First-principles data

At the GGA-PBEsol level, InBiO$_2$ in R-3m, #166 shows a D(E) averaged from about 0.2 eV below to about 0.2 eV above E$_F$ of 0.147 states/eV per atom.